First-principles data

Calculations on ordered Ge₀.₇₅Si₀.₂₅ (space group P4̄m2, no. 115) with DFT-LDA (remark: without LO-TO splitting) yield an ω_max(Γ) of 407 cm-1.
With DFT-LDA, we obtain for Al3 As1 N1 P1 (space group P3m1, no. 156) a formation energy per atom of -0.64 eV per atom.